First-principles data

Within DFT (r2SCAN), Cd2Sn2Sb3P (110) (No. 5) is found to have a surface energy σ of 0.49 J m-2.

LuZnGaO4 (No. 160) was studied in G0W0 with spin-orbit coupling, where its calculated energy band gap equals 4.47 eV.

Li2SnSiS4 (No. 121) was studied in DFT (r2SCAN), where its E_form equals -1.00 eV per atom.

Fe6Ga (No. 166) was studied in r²SCAN, from the optical spectrum, where its plasma frequency of the Drude term equals 5.45 eV.